trigonal Co$_{4}$Al$_{3}$Ni$_{3}$ (P3m1) by DFT-HSE06 -> theoretical band gap 0.00 eV
B2 CoFe (Pm-3m), -0.8% uniaxial strain along [001] by DFT-PBEsol -> mean density of states in a window of roughly ±0.2 eV centred on E$_{F}$ 0.828 states/eV per atom, Fermi-surface average of v$_{F}$ 3.595 10⁵ m/s, spin polarization near E$_{F}$ -62.45 %, largest local magnetic moment (spin contribution) 2.709 Bohr magnetons, magnetocrystalline anisotropy K per atom (K > 0 for an easy axis) -0.005 meV/atom, magnetocrystalline anisotropy constant K (K > 0 for an easy axis) -0.079 MJ/m³ [observed: unstrained Fe0.5Co0.5 (alloy): magnetic anisotropy constant = -0.0068 MJ/m³ (293 K, K1); unstrained CoFe (Pm-3m): ordered moment = 2.9 μB (for Fe)]